We ran r2SCAN-D4/SMD//B3LYP-D4 on aqueous-phase silicon–nitrogen bond scission by two HF in silicon nitride modeled as the Si(NH2)(OH)2-N(SiH3)2 cluster (microsolvated by 3 additional H2O, c(preassociated etchant) = 1 mol/L, associative path) (remark: this method missed its lab check; the change with temperature is unreliable; probably overstates the barrier, as another protonated group would leave first; ωB97M-V's Si-N barriers are far below those from measured etch rates) and found that its log10 of the Eyring rate constant per bond (s⁻¹) at 80 °C and 1 M preassociated etchant is 8.3.